Simulation summary

Calculations on an O atom (bonded to 3 Ga; 3.06 Å from the defect) at an O vacancy with one H 2.8 Å away (charge -1; as H on metal; the missing O was bonded to 2 Ga and 1 Zn; the metals nearest to the vacant site are Ga at 1.5 Å, Zn at 1.9 Å, Ga at 2.1 Å, Zn at 3.3 Å and Ga at 3.4 Å) in amorphous gallium zinc oxide with an atomic Ga:Zn ratio of 1:1 with r2SCAN (remark: not checked against measurements; a learned potential made the glass; metals trap two of the electrons; without the cell's charged background, about 0.2 eV higher per unit of positive charge; with the core hole its sign may differ) yield an initial-state O 1s binding-energy shift (relative to its element's mean in the defect-free film) of -0.03 eV and an initial-state O 1s binding-energy shift (relative to the same atom without the defect) of -0.90 eV.